Calculated properties

When the cleavage of the Si–O bond by aqueous NH2O⁻ in the Si(OH)2F-OSi(OH)3 cluster model of SiO2 (with 3 extra explicit water molecules and 1 M etchant, via an associative route) is calculated with PBE0-D3(BJ)/SMD//B3LYP-D4 (remark: this method missed its lab check), the G_rel of the reactant complex (RC) at 25 °C, with the infinitely separated reactants set to zero is -53.8 kJ mol⁻¹, the activation free energy ΔG‡ from the isolated reactants to TS1 at 25 °C (H transfer with formation of the Si-O bond) is -20.2 kJ mol⁻¹, the Gibbs energy of the addition intermediate at 25 °C measured from the isolated reactants is -39.2 kJ mol⁻¹, the Gibbs energy at 25 °C of the second transition state, where the silicon–oxygen bond breaks, referenced to infinitely separated reactants is 17.7 kJ mol⁻¹ and the Gibbs free energy of the product complex relative to the separated reactants at 25 °C is -28.6 kJ mol⁻¹.

We ran r²SCAN on r²SCAN+rVV10 geometries on the reaction Hf-O + HF → Hf-F + H-O of one molecule with one Hf-O bond in HfAl2O5 in the amorphous state (one Hf–O bond (2.01 Å, chosen for a low saddle-point energy), Hf under attack 6-fold coordinated by O, leaving O shared by 2 Al and 1 Hf at 107° and 136° to the bond) (remark: the same calculation in r2SCAN+rVV10 missed its lab check on reaction energies; a learned potential made the glass; other bonds change too; the search is unsure in glasses with a metal; the molecule falls apart with no barrier; the attacked bond doesn't fully break) and found that its overall reaction energy from the free gas molecule and guest-free glass to the product (negative if downhill) is -0.03 eV.

When the splitting of the silicon–bromine bond of SiH(SiH3)2–Br (a cluster mimicking silicon etched with a halogen) by solvent water with assistance from HF (3 additional explicit water molecules, 1 M etchant, direct pathway without an adduct, not the lowest path found) is calculated with PBE0-D3(BJ)/SMD//B3LYP-D4 (remark: this method missed its lab check), the Gibbs free energy barrier at 25 °C (largest rise from the reactants or any preceding minimum) is 44.0 kJ mol⁻¹.

We ran LAK on r²SCAN geometries on an O atom (bonded to 1 Ga and 2 Zn; 3.12 Å from the defect) at an O vacancy holding one H (charge -1; as H on metal; the missing O was bonded to 2 Ga and 2 Zn; nearest metals Zn at 2.0 Å, Ga at 2.0 Å, Zn at 2.0 Å, Ga at 2.4 Å and Zn at 3.3 Å) in InGaZnO4 in the amorphous state (remark: such values missed their lab check; a learned potential made the glass; metals trap two of the electrons, and in HSE06 such forms are almost never as stable as charge +1) and found that its ¹⁷O quadrupolar coupling constant C_Q is -3.21 MHz.

We ran PBEsol ΔSCF on r²SCAN+rVV10 geometries on a surface Al atom (bonded to F and 4 O, and to O of the adsorbate; 1.7 Å below the adsorbate-free surface's top heavy atom) beside intact adsorbed EtOH on a-Al2O3 with F coverage of 7.2 nm⁻² (adsorbate coverage of 0.90 per nm²) (remark: its lab check passed, but had no case like this; one small patch, and a learned potential made the glass; the surface is metastable, as it has a lower form; its calibration, in a metal, may not carry over) and found that its Al 2p3/2 binding energy (referenced to the vacuum level of the adsorbate-free surface, calibrated to one measured line) is 81.57 eV.

We ran rev-vdW-DF2 on scission of surface-bound Hf(NH2)Cl4 into surface-bound HfCl4 and NH2 on the Hf/N termination of HfN(100) (remark: the program warned about an electronic state) and found that its Hf–N distance in the transition state, breaking bond is 2.97 Å, its TS imaginary mode frequency with a frozen slab (absolute value) is 185 cm-1, its q_Bader(ads) at the TS is -1.33 e and its ZPE(TS) − ZPE(reactant state) is -0.01 eV.

When an O vacancy (charge 0; 0.2 Å into the monoclinic HfO2 from the interface; nearest its centre are Si at 1.4 Å, O at 1.9 Å and Hf at 2.2 Å) in a stack of monoclinic HfO2(001) on amorphous SiO2 is calculated with PBEsol on HSE06 geometries (remark: atoms' shifts narrowly missed their lab check; one small model of the interface), the initial-state shift in the 2p binding energy of one silicon atom caused by the defect centered 1.4 Å away is -0.74 eV, the initial-state shift in the 1s binding energy of one oxygen atom caused by the defect centered 1.9 Å away is 0.16 eV, the initial-state shift in the 4f binding energy of one hafnium atom caused by the defect centered 2.2 Å away is -0.06 eV, the initial-state shift in the 4f binding energy of one hafnium atom caused by the defect centered 2.5 Å away is -0.33 eV, the initial-state shift in the 1s binding energy of one oxygen atom caused by the defect centered 2.6 Å away is 0.03 eV and the initial-state shift in the 1s binding energy of one oxygen atom caused by the defect centered 2.7 Å away is -0.28 eV.

We ran r²SCAN on HSE06 geometries on carbon at the silicon position paired with hydrogen in an interstitial position (C_Si–H_i) in zinc blende Si0.5Ge0.5 (an ordered alloy, charge 0, spin 1/2, about C3v symmetry, nucleus: Ge with 4 Si at 2.40 to 2.41 Å, 3.92 Å from the atom with the most spin, mean of 6 alike) and found that its net spin within the atom's Voronoi cell is 0.005 electrons.